| formula | symmetry | method | result |
|---|---|---|---|
| La6AgAu | I4/mmm | r²SCAN | mean net atomic charge of La from Bader analysis 0.51 e; mean net atomic charge of Ag from Bader analysis -1.31 e; mean net atomic charge of Au from Bader analysis -1.72 e |
| SnGeO3 | P21/c | r2SCAN+rVV10 | mean net atomic charge of Sn from Bader analysis 1.46 e; mean net atomic charge of Ge from Bader analysis 2.44 e; mean net atomic charge of O from Bader analysis -1.30 e |
| Ti6CoNi | I4/mmm | r²SCAN | mean net atomic charge of Ti from Bader analysis 0.53 e; mean net atomic charge of Co from Bader analysis -1.43 e; mean net atomic charge of Ni from Bader analysis -1.50 e |
| Sc2MgIn9 | P4/mmm | r²SCAN | mean net atomic charge of Sc from Bader analysis 1.38 e; mean net atomic charge of Mg from Bader analysis 1.51 e; mean net atomic charge of In from Bader analysis -0.47 e |